Calculated properties

| formula | space group | system | functional | remark | surface energy σ [J/m2] |
|---|---|---|---|---|---|
| NiMg4O5 | C2/m, no. 12 | (1 0 0) facet, 8.6 Å film | vdW-DF2 | doubtful: it includes the strain energy of another functional's geometry | 3.11 |
| Bi2Ni2ZrMg | I-42d, no. 122 | (1 1 0) facet, 4.4 Å film | r2SCAN | - | 1.11 |
| AuZr2Ge2 | P4/mbm, no. 127 | (1 0 0) facet, 13.6 Å film | r2SCAN | - | 1.59 |
| RuSr2LiO6 | I4/m, no. 87 | (1 0 0) facet, 8.2 Å film | HSE06 | doubtful: it includes the strain energy of another functional's geometry | 0.42 |
| InAuMgCa | Cmc21, no. 36 | (0 1 0) facet, 10.4 Å film | PET-OMAD-S (machine-learned potential) | - | 0.68 |
| PdYMg | P-62m, no. 189 | (10-10) facet, 6.4 Å film | GAM | doubtful: it includes the strain energy of another functional's geometry | 1.35 |
| La2AsSb | P4/mmm, no. 123 | (1 1 0) facet, 12.6 Å film | r2SCAN | - | 0.54 |
| InGaAs2 | R-3m | (11-20) surface, 9.6 Å film | LDA | doubtful: it includes the strain energy of another functional's geometry | 0.61 |
| MoNb10 | C2/m, no. 12 | (0 0 1) facet, 6.2 Å film | r2SCAN+SOC | doubtful: it includes the strain energy of another functional's geometry | 2.58 |
| AlIn4N2As3 | R3m, no. 160 | (11-20) facet, 5.9 Å film | r2SCAN+rVV10 | - | 0.72 |
| FeTi4 | I4/m, no. 87 | (1 0 0) facet, 10.6 Å film | PET-OMat-S (machine-learned potential) | - | 2.02 |
| Cd2Au4Ca | I4/mmm, no. 139 | (1 0 0) facet, 7.1 Å film | HSE06 | doubtful: it includes the strain energy of another functional's geometry | 0.93 |
| Mg3BN3 | P63/m, no. 176 | (0001) facet, 6.7 Å film | PET-OMat-S (machine-learned potential) | - | 0.62 |
| Fe5Si | P-3m1, no. 164 | (11-20) facet, 5.9 Å film | r2SCAN | doubtful: it includes the strain energy of another functional's geometry | 2.26 |
| Al3Cu2Sr4 | C2/m, no. 12 | (0 1 0) facet, 8.0 Å film | HSE06 | doubtful: it includes the strain energy of another functional's geometry | 0.71 |
| trirutile V2WO6 | - | (1 0 0) facet, 4.6 Å film | PBEsol | - | 1.17 |